Calculated properties

## scission of surface-bound SiCl2CH3 into surface-bound CH3 and SiCl2 on W(110)
rev-vdW-DF2 results
remark: not checked against measurements
reaction energy E_rxn, non-interacting separate adsorbates: -0.08 eV

## a Si dangling bond (backed by two Si and one O) near the interface of HfO2 on Si(001), 0.4 Å into the Si from interface 1, the upper (001) face of Si against HfO2, total charge 0, reaction: Si-H + H′2 → Si-H′ + HH′
r2SCAN+rVV10 results
remark: one path at one site in one model; the products have a lower arrangement; the same calculation in HSE06 missed its lab check
energy of the final state with respect to the neutral passivated site alone and a free H2 molecule: 0.26 eV

## Si(110), with one F on each top Si atom, etch step F2(g) → F (on the site's neighbour Si) + F (on the site's own Si), with the surface's Si-Si parted (the first reaction of F2 near the Si-Si back bond of (*Si)(*SiF)2SiF), 1.25 nm² cell
HSE06-D3(BJ)//r2SCAN+rVV10 with a ωB97M-V cluster correction results
remark: not checked against measurements
energy change on adsorption of the intact reactant (negative if bound): -0.08 eV
E(product) − E(separated reactants): -7.08 eV

## aqueous cleavage of the Si-O bond of Si(CH3)2-O in the ring Si(CH3)2O(SiH2O) (a cluster model of a low-k organosilicate) by acid hydrolysis with H3O⁺, 3 additional explicit water molecules, 1 M etchant, associative mechanism
LC-ωPBE-D3(BJ)/SMD//B3LYP-D4 results
remark: this method missed its lab check; probably too high, as the hydronium must stay beside the bond
relative Gibbs energy of the pre-reactive complex (25 °C, separated reactants as zero): 34.9 kJ mol⁻¹
free energy of the Si–O bond-forming transition state TS1 relative to the isolated reactants at 25 °C: 52.5 kJ mol⁻¹
relative Gibbs energy of the intermediate adduct (25 °C, separated reactants taken as zero): 49.6 kJ mol⁻¹
ΔG_TS2 (Si-O breaking + H transfer, T = 25 °C, relative to the free reactants): 48.3 kJ mol⁻¹
Gibbs free energy of the product complex relative to the separated reactants at 25 °C: -53.8 kJ mol⁻¹

## bond cleavage in CH3OH* yielding CH3O* and H* on the (111) facet of Ir after preadsorption of 1.9 C5H4Et per nm², lateral cell area: 1.61 nm²
harmonic transition-state theory on optB88-vdW//rev-vdW-DF2 results
remark: the same calculation in rev-vdW-DF2 missed its lab check on clean surfaces' barriers; any barrier to entering the layer is left out
log10 of the reactive sticking probability at 300 °C, assuming no blocking by the layer: -3.1

## rhombohedral lanthanum aluminium oxide [R-3c, No. 167], Si-vacancy pair (SiAl–VO), defect charge of +1
r2SCAN results
remark: such values missed their lab check
initial-state EB(defective) − EB(pristine) for O 1s, averaged over 4 atoms 2.1 Å from the defect center: 0.60 eV
ΔEB(O 1s) w.r.t. perfect bulk (initial-state approx., 1 atom, 2.8 Å from defect center): 0.51 eV
initial-state EB(defective) − EB(pristine) for O 1s, averaged over 2 atoms 3.3 Å from the defect center: 0.26 eV
initial-state EB(defective) − EB(pristine) for O 1s, averaged over 2 atoms 3.4 Å from the defect center: 0.29 eV

## a single Pt adatom on Al(110)
transition-state theory on PBEsol with r2SCAN+rVV10's prefactor results
remark: the same calculation in r2SCAN+rVV10 missed its lab check on barriers; the adatom is metastable, as it's lower once it enters or rearranges the surface
surface-diffusion hop rate per path, second-lowest-barrier direction, 25 °C: 3.4e-18 s⁻¹
surface-diffusion hop rate per path, second-lowest-barrier direction, 100 °C: 3.2e-12 s⁻¹
surface-diffusion hop rate per path, second-lowest-barrier direction, 250 °C: 2.1e-05 s⁻¹
surface-diffusion hop rate per path, second-lowest-barrier direction, 400 °C: 0.13 s⁻¹

## interfacial Sc in the Cu(111)/bcc-Ta(110) coincidence-lattice supercell, 0.78 nm² of interface per solute atom, supercell with 14:10 surface cells, rotation angle 10.2°, in-plane strains in Ta of 3.1% and -2.7%
RPBE results
remark: the same calculation in r2SCAN missed its lab check; an idealized interface, with no sites tried inside the Ta; the conductor would break within itself first
solute-induced change in the work of separation per solute atom in the Rice-Wang model, solute on the Cu side after fracture (negative = embrittling): 0.14 eV

## RuSi [Pm-3m], under a constant hydrostatic pressure of 4 GPa
r2SCAN results
lattice parameter a: 2.900 Å
measured: RuSi (CsCl type, Pm-3m) at ambient pressure: a = 2.909 Å

## rutile SnO2 [P42/mnm], In on Sn's site next to In on Sn's site, charge -1, spin 1/2, about Cs symmetry, nucleus: Sn with 6 O at 2.03 to 2.09 Å, 3.71 Å from the atom with the most spin
PBEsol on HSE06 geometries results
Voronoi spin population of the atom: -0.001 electrons

## In-Ga-O in the amorphous phase (In:Ga at. ratio 1:2), O atom (neighbours Ga at 1.86 Å (which has 5 O), In at 2.01 Å (5 O), In at 2.21 Å (5 O)), quenched sample no. 2, free of defects, convolved with a 1 eV broadening function, energies calibrated on the observed peak of ZnO
LAK with a full core hole on r2SCAN geometries results
remark: such values missed their lab check; a learned potential made the glass
O K-edge absorption threshold (taken at a cross-section of 0.25 Mb): 531.44 eV
centroid energy of the O K-edge absorption spectrum between 528 and 548 eV: 538.28 eV
photon energy of the 1st of 4 absorption maxima at the oxygen K edge: 532.6 eV
O K-edge photoabsorption peak location (no. 2 of 4): 534.5 eV
O K-edge photoabsorption peak location (no. 3 of 4): 537.5 eV
X-ray absorption peak energy Ep (O K edge, 4th of 4 peaks): 540.1 eV

## amorphous multicomponent oxide with In, Ga and Zn cations in a mole ratio of 1:3:6, Zn atom (bonded to 4 O; 3.49 Å from the defect) at an O vacancy holding one H (charge +1; as H on metal; the missing O was bonded to 1 Ga and 2 Zn; nearest metals Zn at 1.8 Å, Ga at 1.8 Å, Ga at 2.8 Å, Zn at 2.9 Å and Zn at 3.4 Å)
LAK on r2SCAN geometries results
remark: such values missed their lab check; a learned potential made the glass
zinc-67 quadrupolar coupling C_Q: 24.9 MHz

## BaTiO3-based perovskite alloy with 2 Na on the Ba sublattice and 2 Ta on the Ti sublattice per 8 formula units, one SQS model, zero stress, Cm phase, pseudocubic setting a ≤ b ≤ c, monodomain state at 0 K, mechanically clamped
r2SCAN+rVV10 with PBEsol's Born charges and ε∞ results
remark: this method missed its lab check; seems to include a switch that may be irreversible; the cell is polar, so this may be a frozen ferroelectric's response
b-axis relative permittivity between −1 and +1 MV/cm: 203
field-induced polarization at 1 MV/cm along the b axis, for the stiffer field polarity: 5.64 μC cm⁻²
ESD at 1 MV/cm along b (stiffer bias polarity): 2.71 J/cm³

## monoclinic hafnium(IV) oxide [P21/c, No. 14], F-Lu pair (FO–LuHf), O site, CN = 3 (Hf), d_avg = 2.08 Å, M = 0 μB (q = 0), 1 μB (q = -1)
HISS results
remark: depends on the cell's size
total mass-weighted distortion ΔQ (0/-1): 2.48 amu^½ Å
maximum atomic displacement between charge states 0 and -1: 0.20 Å

## Y at the (10-12)[1-210] symmetric tilt grain boundary in hcp Ru, substituting for Ru 1.9 Å from the boundary plane, one solute atom per 0.69 nm²
r2SCAN results
remark: this method missed its lab check
solute segregation energy, referenced to a substitutional site in bulk Ru (negative values favour segregation): -0.28 eV

## amorphous Ga-Zn oxide (Ga:Zn = 1:1), Ga atom (bonded to 4 O; 3.55 Å from the defect) at interstitial H (charge -1; as H on metal; nearest metals Zn at 1.6 Å, Zn at 2.0 Å, Zn at 3.2 Å, Ga at 3.2 Å and Zn at 3.5 Å)
r2SCAN results
remark: such values missed their lab check; a learned potential made the glass; usually not the lowest form at this charge
quadrupole interaction constant C_Q of the ⁷¹Ga nucleus: 11.8 MHz
quadrupole asymmetry parameter η: 0.79

## alpha-Al2O3 [R-3c], C on O's site next to interstitial H, net spin 1 μB at charge 0 and 0 μB at charge -1
r2SCAN + one-dimensional multiphonon theory with HSE06 coupling results
remark: such values missed their lab check badly, and real capture can be far faster
σn(T = 300 K) for direct multiphonon capture of an electron at a defect of charge 0: 1.2e-24 cm²

## fluorinated bixbyite Y2O3(111) (3.1 bridging F/nm²) after adsorption of 4.1 HF/nm², reaction HF(g) → HF(surface, split or whole), A = 1.94 nm² per surface cell
HSE06//r2SCAN+rVV10 results
remark: not checked against measurements; a rebuilt layer, which a real surface needn't reach
average reaction energy from zero to this coverage: -2.05 eV
ΔEr averaged over the coverage interval starting at 3.1 nm⁻² and ending at this coverage: -1.83 eV

## LaCl3 bulk [P63/m], etch reaction LaCl3(s) + N2H4(g) → LaCl3(N2H4)(g)
HSE06-D3(BJ)//r2SCAN+rVV10 results
remark: only r2SCAN+rVV10 has a lab check's verdict
net reaction energy per atom removed: 2.37 eV

## α-cristobalite SiO2(101) with 4.9 Q3 silanols (single Si-OH) per nm², reaction O-ZnMe* + H → O-Zn(CH2)* + H2 (hydrogen abstraction by a radical; following O-H* + ZnMe2 → O-ZnMe* + CH4; the grafted Zn is bonded to one O of the surface), lateral cell area of 1.63 nm²
r2SCAN+rVV10 results
remark: not checked against measurements
activation energy with respect to the adsorbed reactant: 0.19 eV
saddle-point energy relative to the separated reactants: 0.10 eV
ΔE‡_rev (adsorbed products): 0.35 eV
overall kinetic barrier for reaction and desorption (largest cumulative climb between any state and a later one): 0.19 eV

## pristine CoSi2(111) terminated by a complete Si–Co–Si triple layer, surface Si atom (bonded to 3 Co and 2 Si, and to Cl of the adsorbate; 0.1 Å below the adsorbate-free surface's top heavy atom; one of 2 alike) beside intact adsorbed SnCl4, 0.91 nm⁻² coverage
r2SCAN ΔSCF on r2SCAN+rVV10 geometries results
remark: its lab check passed, but had no case like this; partly dissociated, with a bond stretched by over 18%; at best metastable, as a reacted form is lower
BE(Si 2p3/2) relative to the Fermi edge with single-line experimental calibration: 99.34 eV
binding energy offset of the silicon 2p3/2 photoemission peak from the substrate's own peak: -0.05 eV
initial-state component of the Si 2p3/2 binding energy shift with respect to the substrate line: 0.15 eV
final-state (screening) contribution to the Si 2p3/2 binding energy shift from the substrate line: -0.20 eV

## 2H-aluminium nitride, Ca-Ca pair (CaAl–CaAl), charge 0, spin 1, about C1 symmetry, nucleus: Al with 4 N at 1.84 to 1.89 Å, 1.84 Å from the atom with the most spin, mean of 2 alike
DD-PBE0 on HSE06 geometries results
²⁷Al nuclear quadrupole coupling constant (NQCC): 4.38 MHz
Voronoi spin population of the atom: -0.002 electrons

## Cd1 Mg3 Te4 [P-43m, No. 215], Zn at the Mg position (ZnMg), atomically ordered alloy
r2SCAN+rVV10 with HSE06 band edges results
only thermodynamically stable charge state: 0.00 e

## (-111)-oriented monoclinic ZrO2 after surface hydroxylation (4.5 × 10¹⁴ OH/cm² in bridging sites), surface O atom (bonded to 2 Zr, and to Si of the adsorbate; 0.1 Å below the adsorbate-free surface's top heavy atom) beside the adsorbed product of the step O-H* + SiH(NMe2)3 → O-SiH(NMe2)2* + HNMe2, 0.75 nm⁻² coverage
r2SCAN+rVV10 results
remark: the product may have lower forms
shortest O-Zr bond distance: 2.16 Å
largest bonded O–Zr distance: 2.68 Å
substrate–adsorbate bond distance d(O–Si): 1.60 Å